tetragonal IrCoFe<sub>6</sub> (space group P4/mmm) / r2SCAN meta-GGA / elastic constant (C11): 361 GPa / elastic constant (C12): 106 GPa / elastic constant (C13): 163 GPa / elastic constant (C33): 309 GPa / elastic constant (C44): 124 GPa / elastic constant (C66): 69.1 GPa